Calculated properties

At the HSE06 at r2SCAN's lattice level, the O_F–Y_Ca complex in alpha-calcium difluoride (charge 0, C3v symmetry, local vibrational mode: the 2nd highest of 2, 2-fold degenerate) (remark: may lie within the host's longitudinal optical band) shows a harmonic vibrational frequency of 454 cm-1.
According to HSE06 on r2SCAN geometries, an In atom (bonded to 6 O; 3.55 Å from the defect) at an O vacancy with one H 2.0 Å away (charge -1; as H on metal; the missing O was bonded to 1 In, 1 Ga and 1 Zn; the metals nearest to the vacant site are Zn at 1.6 Å, Ga at 1.7 Å, In at 2.3 Å, Zn at 3.4 Å and In at 3.4 Å) in amorphous oxide with a metal composition of In:Ga:Zn = 5:1:6 (remark: such values missed their lab check, which had only other elements; a learned potential made the glass; it may ionize in a larger cell; metals trap two of the electrons, and in HSE06 such forms are almost never as stable as charge +1) has a ¹¹⁵In quadrupole coupling C_Q (eQV_zz/h) of -319 MHz.
According to HSE06-D3(BJ)//r2SCAN+rVV10 with a ωB97M-V cluster correction, the etch step (*O)Si(OH)3 + H2O(g) + H2O(g) → *OH + H2O(g) + Si(OH)4(g) (H2O breaking the last Si-O back bond, with a second H2O as the proton's relay; once the site has reacted with 2 H2O) on α-quartz SiO2(10-10) with 7.6 vicinal silanols per nm² (1.31 nm² cell) (remark: not checked against measurements) has a combined adsorption energy E_ads of both molecules in the pre-reaction complex (negative if favourable) of -1.29 eV.
At the LC-ωPBE-D3(BJ)/SMD//B3LYP-D4 level, the breaking of the Si-N bond by H2F3⁻(aq) in SiN_x modeled as the cluster Si(NH2)(OH)2-N(SiH3)2 (with 3 extra explicit water molecules and 1 M etchant, via an associative route) (remark: this method missed its lab check; in ωB97M-V/SMD it lies below a neighboring minimum, so is no barrier from that side) shows a TS4 Gibbs energy ΔG referenced to the separate reactants at 25 °C (Si–N bond rupture) of -31.0 kJ mol⁻¹.
According to binary-encounter-Bethe (BEB) theory on Hartree-Fock orbitals with an ωB97M-V threshold, gaseous In(vinyl)2 (name: divinylindium) (remark: this method missed its lab check) has a maximum total ionisation cross section by electron impact of 14.2 Å².
At the r2SCAN meta-GGA level, Cd substituting for Al at the Σ9 (221)[1-10] symmetric tilt grain boundary in fcc Al (one Cd atom per 0.48 nm² of boundary, pulled along its normal at 0 K with the lateral lattice held, 80-site bicrystal 5.6 Å across at its narrowest with boundaries 14 Å apart, strain counted from the clean bicrystal's length, tension positive) shows a normal stress at 0% strain of -0.8 GPa, a normal stress at 3% strain of 2.7 GPa, a normal stress at 6% strain of 5.1 GPa, a normal stress at 9% strain of 6.9 GPa, a normal stress at 12% strain of 7.3 GPa and a normal stress at 15% strain of 7.8 GPa.
At the RPBE//rev-vdW-DF2 level, SiH3CH3 adsorbed on Si-terminated tetragonal MoSi2(112) precovered with 2.4 (CH3)3CN per nm² (1.65 nm² cell) (remark: the same calculation in rev-vdW-DF2 missed its lab check on clean surfaces; the clean surface's cell may differ in width) shows a change in E_ads with respect to the pristine surface (positive = less strongly bound) of 0.06 eV.
At the HSE06 hybrid DFT level, an O vacancy holding one H (charge 0; as H on metal; the missing O was bonded to 4 Ga; nearest metals Ga at 1.7 Å, Ga at 2.2 Å, Ga at 2.2 Å, Ga at 2.3 Å and Ga at 3.4 Å) in amorphous Ga2O3 (remark: not checked against measurements; a learned potential made the glass) shows an energy measured from the midpoint of the two neighbouring charge states' energies (never thermodynamically stable if positive) of 0.88 eV.
At the harmonic transition-state theory on rev-vdW-DF2 level, cyclo[CH(SiH)CHCHCHCH]* → cyclo[CH(Si)CHCHCHCH]* + H* on the Ni/Si-terminated NiSi(010) surface (axes b < a < c) (remark: this method missed its lab check on barriers) shows a log₁₀(k_−1/s⁻¹), reverse step, per site with θ = 1 for each reacting adsorbate, T = 300 °C of 8.2.
At the PBEsol ΔSCF on r2SCAN geometries level, the O_P–P_In complex in zinc blende indium(III) phosphide (charge +3, atom: In with 3 P at 2.50 to 2.51 Å, 2.9 Å from the defect) (remark: such values missed their lab check, which had only other elements; one k-point can split like atoms by about 0.3 eV) shows a ΔBE(In 3d) vs. defect-free bulk of 1.07 eV.
At the DFT-LDA level, perovskite GdScO3 ((111) film at +2% biaxial strain, space group P21/c, pseudocubic axes a ≤ b ≤ c) (remark: the same calculation in PBEsol on the r2SCAN+rVV10 structure missed its lab check) shows an optical dielectric constant along the a axis of 4.94, an ion-clamped dielectric constant along b of 4.94 and an optical-frequency dielectric constant for E ∥ c of 4.68.
According to rev-vdW-DF2, the band of the rock of CH3 bonded to Si (mixed with the bend of OH bonded to two Al; the 2nd highest in wavenumber of 3 such; 2 modes per cell) at the reacting site after the step O-H* + O-SiMe2(NMe2)* → (O)2SiMe2* + HNMe2 (earlier: SiMe2(NMe2)2 binds at O-H and loses NMe2 as HNMe2) on hydroxylated α-Al2O3(0001) surface with 15.3 bridging OH groups per nm² (slab model with a cell area of 1.4 nm²) (remark: not checked against measurements; the product may have lower forms) has an infrared intensity I⊥ (per cell, field perpendicular to the surface plane) of 9.1 km/mol.
According to r2SCAN+rVV10, a 6-atom rhenium cluster supported on clean CoSi2(111) with Si-Co-Si trilayer termination (most stable 3D or vertical isomer) has a r_min(Re-Re) within the cluster of 2.33 Å, a nearest-neighbor distance to a surface Si atom of 2.37 Å, a Σq_Bader over the cluster atoms of -0.84 e, a net spin magnetisation of the cluster by Hirshfeld partitioning of 1.1 μB and an adhesion energy of the cluster to the support, without cluster relaxation energy (positive = attractive) of 20.84 eV.
According to rev-vdW-DF2, an ordered monolayer of the phosphonic acid C12H27O3P (R-PO(OH)2 → RPO3* + H2, R = dodecyl) on adsorbate-free Ni(111) surface (1-molecule cell, 3.21 molecules/nm²) (remark: this kind of calculation missed its lab check; such tilts were far too large) has an inclination of the molecular tails to the surface normal of 56 °.
According to r2SCAN ΔSCF on HSE06 geometries, a Ga atom (bonded to 1 H at 1.84 Å and 4 N at 1.97 to 2.04 Å; bonded to the added H; 4.2 Å into the Al0.25Ga0.75N from the interface at the Ga face (0001) of GaN) at interstitial H (charge -1; 4.8 Å into the Al0.25Ga0.75N from the interface at the Ga face (0001) of GaN) in a stack of fully strained Al0.25Ga0.75N on (0001) GaN (remark: atoms' shifts narrowly missed their lab check; one small model of the interface; the alloy is an ordered stand-in) has a Ga 2p core-level shift relative to the same atom in the defect-free structure of -0.70 eV.
According to r2SCAN-D4/SMD//B3LYP-D4, aqueous Si-O scission with OH⁻ as the etching species (Si(OH)3-OSi(OH)2F cluster for SiO2) (with 3 extra explicit water molecules and 1 M etchant, via an associative route) (remark: this method missed its lab check; the change with temperature is unreliable) has a log10 of the Eyring rate constant per bond (s⁻¹) at 80 °C and 1 M etchant of 3.8.